{"formula": "reaction Ru(tmm)(CO)* → Ru(CO)* + tmm* on Al/Ru-terminated RuAl(110)", "case": "tmm: trimethylenemethane", "xc": "RPBE//rev-vdW-DF2", "remark": "this method puts whole depositions too far uphill", "reaction energy with each species adsorbed separately [eV]": 0.72}